## rhombohedral BiMg₂SbO₆ (R3̄)
SevenNet-0 (machine-learned potential) results
heat of formation: -1.89 eV/atom